Computed values

formula, case, theory, remark, result
gas-phase reaction Ru(dmpd)2 → Ru(CH3C(CH2)CHC(CH2)CH2)(dmpd) + H, "dmpd: 2,4-dimethylpentadienyl", r²SCAN+rVV10//PBE0-D3(BJ), not checked against measurements, "heat of reaction, ΔH, at 298 K 364.8 kJ/mol"
gas-phase reaction Rh(CH2CHCH2)3 → RhH(CH2CHCH2)2 + CH2CCH2, -, CCSD(T)//PBE0-D3(BJ), not checked against measurements, "heat of reaction, ΔH, at 298 K 192.8 kJ/mol"
the gas-phase reaction cyclo[C(CH3)(SiCl3)CHCHCHCH] → cyclo[C(SiCl3)CHCHCHCH] + CH3, -, r²SCAN+rVV10//PBE0-D3(BJ), not checked against measurements, "heat of reaction, ΔH, at 298 K 267.9 kJ/mol"
gas-phase reaction AlMe3 + H2S → AlMe2(SH) + CH4, -, CCSD(T)//PBE0-D3(BJ), not checked against measurements, ΔrH(298 K) -122.7 kJ/mol
the gas-phase reaction Al(CH3CH(CH2)CH3)2(CH3) → Al(CH3CH(CH2)CH3)(CH3CHCH2)(CH3) + CH3, -, r²SCAN-D4//PBE0-D3(BJ), not checked against measurements, "heat of reaction, ΔH, at 298 K 279.3 kJ/mol"
gas-phase reaction GeH3(OiPr) → GeH4 + Me2CO, -, CCSD(T)//PBE0-D3(BJ), not checked against measurements, ΔrH(298 K) 67.2 kJ/mol
gas-phase silylation reaction YCl3 + SiH4 → Y(SiH3)Cl2 + HCl, -, PBE0-D3(BJ)//ωB97X-D3(BJ), not checked against measurements, reaction enthalpy ΔH_r (298 K) 218.8 kJ/mol
the gas-phase reaction WO2Br2 → WOBr2 + O, -, ωB97M-V//PBE0-D3(BJ), "not checked against measurements; unsure, as CCSD(T) disagrees; a ground state's spin is unsure", "heat of reaction, ΔH, at 298 K 650.5 kJ/mol"
gas-phase reaction TaI5 + H2S → TaI4(SH) + HI, -, r²SCAN-D4//PBE0-D3(BJ), not checked against measurements, ΔrH(298 K) 13.0 kJ/mol
gas-phase ligand-exchange reaction TiI4 + AlCl3 → TiClI3 + AlCl2I, -, ωB97M-V//ωB97X-D3(BJ), not checked against measurements, "reaction enthalpy ΔH_r (298 K) -0.5 kJ/mol; ΔG_rxn (100 °C, 1 bar) -10.6 kJ/mol; ΔG_rxn (200 °C, 1 bar) -13.5 kJ/mol; ΔG_rxn (300 °C, 1 bar) -16.5 kJ/mol; ΔG_rxn (400 °C, 1 bar) -19.5 kJ/mol"
gas-phase reaction Al(N(CH3)2)2(EtCp) → AlH(N(CH3)2)(EtCp) + CH3NCH2, -, CCSD(T)//PBE0-D3(BJ), not checked against measurements, "heat of reaction, ΔH, at 298 K 146.7 kJ/mol"
gas-phase reaction Al(dmap)Cl2 → AlHCl2 + CH3N(CH3)CH2C(CH3)O, dmap: 1-dimethylamino-2-propoxide, ωB97M-V//PBE0-D3(BJ), not checked against measurements, "heat of reaction, ΔH, at 298 K 317.1 kJ/mol"
gas-phase reaction GaMe2(OMe) → GaHMe2 + HCHO, -, ωB97M(2)//PBE0-D3(BJ), not checked against measurements, ΔrH(298 K) 156.1 kJ/mol
gas-phase silylation reaction Rh(CH2CHCH2)3 + SiH2Cl2 → Rh(CH2CHCH2)2(SiHCl2) + CH3CHCH2, -, PBE0-D3(BJ)//ωB97X-D3(BJ), not checked against measurements, reaction enthalpy ΔH_r (298 K) -83.7 kJ/mol
gas-phase reaction Hf(NHtBu)(OMe)3 → Hf(NH2)(OMe)3 + Me2C=CH2, -, PBE0-D3(BJ), not checked against measurements, "ΔrH(298 K) 74.7 kJ/mol; ΔrS(298 K, 1 bar) 201 J/(mol K)"
the gas-phase reaction Mo(O)HF2 → MoOF + HF, -, CCSD(T)//PBE0-D3(BJ), not checked against measurements, ΔrH(298 K) 218.1 kJ/mol
the gas-phase silylation MoCl5 + Si2H6 → Mo(SiH3)Cl4 + SiH3Cl, -, CCSD(T)//ωB97X-D3(BJ), not checked against measurements, reaction enthalpy ΔH_r (298 K) -58.1 kJ/mol
the gas-phase protolysis In(CH3)3 + CH3OH → In(CH3O)(CH3)2 + CH4, -, PW6B95-D3(BJ)//ωB97X-D3(BJ), -, reaction enthalpy ΔH_r (298 K) -72.8 kJ/mol
the gas-phase reaction IrF3 + H2 → IrHF2 + HF, -, ωB97M(2)//PBE0-D3(BJ), not checked against measurements, ΔrH(298 K) -105.5 kJ/mol
the gas-phase reaction ReO3(OtBu) → ReO3(OH) + Me2C=CH2, -, ωB97M(2)//PBE0-D3(BJ), not checked against measurements, ΔrH(298 K) 94.2 kJ/mol
the gas-phase reaction HfI4 → HfI3 + I, -, ωB97M(2)//PBE0-D3(BJ), not checked against measurements, "heat of reaction, ΔH, at 298 K 360.2 kJ/mol"
gas-phase reaction Hf(MeCp)2(CH3)2 + cyclo[NHSiH2NHSiH2] → Hf(cyclo[NSiH2NHSiH2])(MeCp)2(CH3) + CH4, second reactant: a molecular model of a silazane ring of two Si; surface modeled: silicon nitride, ωB97M-V//ωB97X-D3(BJ), not checked against measurements; a structure keeps a stray imaginary mode, "reaction enthalpy ΔH_r (298 K) -137.0 kJ/mol; ΔG_rxn (100 °C, 1 bar) -121.4 kJ/mol; ΔG_rxn (200 °C, 1 bar) -116.1 kJ/mol; ΔG_rxn (300 °C, 1 bar) -110.4 kJ/mol; ΔG_rxn (400 °C, 1 bar) -104.5 kJ/mol"
gas-phase oxidative addition Ir(EtCp) + NH3 → IrH(EtCp)(NH2), -, CCSD(T)//ωB97X-D3(BJ), the same calculation in ωB97M-V missed its lab check on transition metals' reaction enthalpies; strong spin-orbit coupling is left out, reaction enthalpy ΔH_r (298 K) -316.8 kJ/mol
gas-phase reaction BiEt3 → BiHEt2 + C2H4, -, r²SCAN-D4//PBE0-D3(BJ), not checked against measurements, ΔrH(298 K) 109.5 kJ/mol
gas-phase reaction Ge(OiPr)4 → Ge(OH)(OiPr)3 + propene, -, r²SCAN-D4//PBE0-D3(BJ), not checked against measurements, ΔrH(298 K) 67.1 kJ/mol
insertion reaction PtCl2(CO)2 + SiH2 → Pt(SiH2Cl)Cl(CO)2 in the gas phase, -, r²SCAN-D4//ωB97X-D3(BJ), the same calculation in ωB97M-V missed its lab check on transition metals' reaction enthalpies, reaction enthalpy ΔH_r (298 K) -357.0 kJ/mol
the gas-phase reaction P(nPr)3 → PH(nPr)2 + propene, -, PBE0-D3(BJ), not checked against measurements, "ΔrH(298 K) 113.4 kJ/mol; ΔrS(298 K, 1 bar) 187 J/(mol K)"
the gas-phase abstraction Pt(CH3)2(cod) + Cl → Pt(cyclo[CH2CH2CHCHCH2CHCHCH])(CH3)2 + HCl, "cod: 1,5-cyclooctadiene", ωB97M-V//ωB97X-D3(BJ), this method missed its lab check on transition metals' reaction enthalpies, "reaction enthalpy ΔH_r (298 K) -57.4 kJ/mol; ΔG_rxn (100 °C, 1 bar) -71.5 kJ/mol; ΔG_rxn (200 °C, 1 bar) -75.4 kJ/mol; ΔG_rxn (300 °C, 1 bar) -79.3 kJ/mol; ΔG_rxn (400 °C, 1 bar) -83.3 kJ/mol"
the gas-phase abstraction Si2H6 + H → SiH3SiH2 + H2, -, CCSD(T)//ωB97X-D3(BJ), -, reaction enthalpy ΔH_r (298 K) -63.1 kJ/mol
gas-phase reaction Co(EtCp)2 + H2 → Co(EtCp)H + EtCpH, -, ωB97M(2)//PBE0-D3(BJ), not checked against measurements; the functionals disagree widely; far from the other functionals; a ground state's spin is unsure, ΔrH(298 K) 296.1 kJ/mol
gas-phase ligand exchange Sc(N(CH3)2)3 + AlH3 → ScH(N(CH3)2)2 + AlH2(N(CH3)2), -, PW6B95-D3(BJ)//ωB97X-D3(BJ), not checked against measurements, reaction enthalpy ΔH_r (298 K) 0.6 kJ/mol
gas-phase reaction Si(NMe2)3(OEt) → SiH(NMe2)3 + MeCHO, -, r²SCAN-D4//PBE0-D3(BJ), not checked against measurements, ΔrH(298 K) 183.3 kJ/mol